We ran r²SCAN on La2GeO4(CO3) (P-1) and found that its rms displacement at 298 K (C, a) is 0.084 Å, its rms displacement at 298 K (C, b) is 0.078 Å, its rms displacement at 298 K (C, c) is 0.085 Å, its rms displacement at 298 K (O, a) is 0.098 Å, its rms displacement at 298 K (O, b) is 0.099 Å and its rms displacement at 298 K (O, c) is 0.104 Å.
When EuCuTeO6 (P-31c) is calculated with r²SCAN, the rms displacement at 298 K (Eu, c) is 0.066 Å, the rms displacement at 298 K (Eu, perpendicular to c) is 0.077 Å, the rms displacement at 298 K (Cu, c) is 0.075 Å, the rms displacement at 298 K (Cu, perpendicular to c) is 0.061 Å, the rms displacement at 298 K (Te, c) is 0.066 Å and the rms displacement at 298 K (Te, perpendicular to c) is 0.057 Å.
When VO2(M1) (P21/c) is calculated with r2SCAN+U, the rms displacement at 298 K (V, a) is 0.072 Å, the rms displacement at 298 K (V, b) is 0.069 Å, the rms displacement at 298 K (V, c) is 0.064 Å, the rms displacement at 298 K (O, a) is 0.072 Å, the rms displacement at 298 K (O, b) is 0.074 Å and the rms displacement at 298 K (O, c) is 0.072 Å.
We ran r2SCAN+U on 8H-BaMnO3 (P63/mmc) and found that its rms displacement at 298 K (Ba, c) is 0.111 Å, its rms displacement at 298 K (Ba, perpendicular to c) is 0.077 Å, its rms displacement at 298 K (Mn, c) is 0.058 Å, its rms displacement at 298 K (Mn, perpendicular to c) is 0.062 Å, its rms displacement at 298 K (O, c) is 0.080 Å and its rms displacement at 298 K (O, perpendicular to c) is 0.081 Å.
We ran r²SCAN on Zr3GeO8 (I-42m) and found that its rms displacement at 298 K (Zr, c) is 0.063 Å, its rms displacement at 298 K (Zr, perpendicular to c) is 0.061 Å, its rms displacement at 298 K (Ge, c) is 0.062 Å, its rms displacement at 298 K (Ge, perpendicular to c) is 0.057 Å, its rms displacement at 298 K (O, c) is 0.075 Å and its rms displacement at 298 K (O, perpendicular to c) is 0.078 Å.
We ran r²SCAN on Eu2MgSi2O7 (P-421m) and found that its rms displacement at 298 K (O, c) is 0.086 Å and its rms displacement at 298 K (O, perpendicular to c) is 0.100 Å.
We ran r2SCAN+U+rVV10 on Cs3CoBr5 (I4/mcm) and found that its rms displacement at 298 K (Cs, c) is 0.178 Å, its rms displacement at 298 K (Cs, perpendicular to c) is 0.169 Å, its rms displacement at 298 K (Co, c) is 0.136 Å, its rms displacement at 298 K (Co, perpendicular to c) is 0.159 Å, its rms displacement at 298 K (Br, c) is 0.179 Å and its rms displacement at 298 K (Br, perpendicular to c) is 0.184 Å.
We ran r²SCAN on NbNiB (Cmcm) and found that its rms displacement at 298 K (Nb, a) is 0.050 Å, its rms displacement at 298 K (Nb, b) is 0.049 Å, its rms displacement at 298 K (Nb, c) is 0.049 Å, its rms displacement at 298 K (Ni, a) is 0.084 Å, its rms displacement at 298 K (Ni, b) is 0.059 Å and its rms displacement at 298 K (Ni, c) is 0.088 Å.
We ran r²SCAN on Mg3Al2N4 (C2/c) and found that its rms displacement at 298 K (N, a) is 0.072 Å, its rms displacement at 298 K (N, b) is 0.063 Å and its rms displacement at 298 K (N, c) is 0.067 Å.
We ran r2SCAN+U on CrF2 (P21/c) and found that its rms displacement at 298 K (Cr, a) is 0.096 Å, its rms displacement at 298 K (Cr, b) is 0.102 Å, its rms displacement at 298 K (Cr, c) is 0.089 Å, its rms displacement at 298 K (F, a) is 0.119 Å, its rms displacement at 298 K (F, b) is 0.135 Å and its rms displacement at 298 K (F, c) is 0.120 Å.
We ran r2SCAN+U on Ni(VO)2(PO4)2 (P21/c) and found that its rms displacement at 298 K (P, a) is 0.057 Å, its rms displacement at 298 K (P, b) is 0.059 Å, its rms displacement at 298 K (P, c) is 0.067 Å, its rms displacement at 298 K (O, a) is 0.087 Å, its rms displacement at 298 K (O, b) is 0.081 Å and its rms displacement at 298 K (O, c) is 0.089 Å.
We ran r2SCAN+rVV10 on AgMg2InSe4 (Cm) and found that its rms displacement at 298 K (In, a) is 0.133 Å, its rms displacement at 298 K (In, b) is 0.132 Å, its rms displacement at 298 K (In, c) is 0.151 Å, its rms displacement at 298 K (Se, a) is 0.141 Å, its rms displacement at 298 K (Se, b) is 0.146 Å and its rms displacement at 298 K (Se, c) is 0.142 Å.
We ran r²SCAN on K2Na4Be2O5 (P42/mnm) and found that its rms displacement at 298 K (O, c) is 0.095 Å and its rms displacement at 298 K (O, perpendicular to c) is 0.107 Å.
When K2Mn3Cl8 (C2/m) is calculated with r2SCAN+U+rVV10, the rms displacement at 298 K (Cl, a) is 0.153 Å, the rms displacement at 298 K (Cl, b) is 0.150 Å and the rms displacement at 298 K (Cl, c) is 0.150 Å.
When Hg2P3Cl (C2/c) is calculated with r²SCAN, the rms displacement at 298 K (Hg, a) is 0.121 Å, the rms displacement at 298 K (Hg, b) is 0.118 Å, the rms displacement at 298 K (Hg, c) is 0.142 Å, the rms displacement at 298 K (P, a) is 0.095 Å, the rms displacement at 298 K (P, b) is 0.096 Å and the rms displacement at 298 K (P, c) is 0.092 Å.
When Cu2InGaSe4 (I-42m) is calculated with r²SCAN, the rms displacement at 298 K (Cu, c) is 0.139 Å, the rms displacement at 298 K (Cu, perpendicular to c) is 0.130 Å, the rms displacement at 298 K (In, c) is 0.112 Å, the rms displacement at 298 K (In, perpendicular to c) is 0.104 Å, the rms displacement at 298 K (Ga, c) is 0.100 Å and the rms displacement at 298 K (Ga, perpendicular to c) is 0.099 Å.